Simulation summary

r²SCAN gives a neutral vacancy on the O sublattice (V_{O}) in Ti₃Ca₄O₁₀ [Pbca] a net moment change per monovacancy (ΔM_vac) of 0.10 μ_B.

r²SCAN predicts that a neutral vacancy on the N sublattice (V_{N}) in GaBaN [P4/nmm] has a net moment change per monovacancy (ΔM_vac) of 0.00 μ_B.

r²SCAN predicts that a neutral O vacancy in Ca3LaMn2O8 [Amm2] has a net moment change per monovacancy (ΔM_vac) of 0.00 μ_B.

r²SCAN gives a neutral vacancy on the O sublattice (V_{O}) in TaScO₄ [Cmmm] a net moment change per monovacancy (ΔM_vac) of 0.49 μ_B.